DFT results

## the bcc Mo(001) / Cu-terminated θ-CuAl2(001) junction, listed from the bottom up, matched at 4:1 surface cells, strained by up to 2.5%, each crystal's close-packed rows turned from the last one's by 45°
DFT (r2SCAN) results
remark: an idealized interface; a layer is distorted or partly rebuilt; a lower structure may exist
net Bader charge per area of the lower Mo: -3.7 e/nm²
net Bader charge per area of the upper CuAl2: 3.7 e/nm²